Calculated properties

Q: What does r²SCAN give for ordered Mg0.8Zn0.2Se [R3m]?
A: The effective mass of electrons is 0.20 m₀.

Q: What does PBEsol give for AuTaO3 [R-3c]?
A: The effective mass of electrons is 0.48 m₀.

Q: What does LDA give for Ca2SeF2 [I4/mmm]?
A: The effective mass of electrons is 0.57 m₀.

Task: estimate the GLLB-SC result for Al2GaN3 [P-3m1].
Answer: effective mass of electrons 0.41 m₀

Q: What does HLE16 give for SrCa4S5 [C2/m] (remark: doubtful)?
A: The effective mass of electrons is 0.60 m₀.

Q: What does TASK give for Ga2Al3P4As [Imm2] (remark: doubtful)?
A: The effective mass of electrons is 0.34 m₀.

Q: What does PBEsol give for InAl4As3P2 [Imm2]?
A: The effective mass of electrons is 0.37 m₀.

Task: estimate the HSE06 result for Ga4AlP2As3 [R3m] (remark: doubtful).
Answer: effective mass of electrons 0.12 m₀

Q: What does r²SCAN give for LiCdPTe4 [I-4]?
A: The effective mass of electrons is 0.80 m₀.

Q: What does r²SCAN give for AgMg2GaSe4 [I-42m]?
A: The effective mass of electrons is 0.17 m₀.

Q: What does PBEsol+D3(BJ) give for Mg2CdZnO4 [P3m1]?
A: The effective mass of electrons is 0.22 m₀.

Task: estimate the LAK result for RbAgTl2BrCl3 [Pm].
Answer: effective mass of electrons 0.40 m₀